DFT results

- pristine NiAl (110) facet, Zn atom (bonded to 2 C, and to 2 Al of the surface) of intact adsorbed ZnMe2, adsorption density 1.08 nm⁻²: r2SCAN+rVV10 (remark: at best metastable, as a reacted form is lower) Zn–C bond length 1.98 Å, Zn–Al(surf) bond length 2.69 Å, vertical offset Δz from the highest non-H atom of the pre-adsorption surface 2.3 Å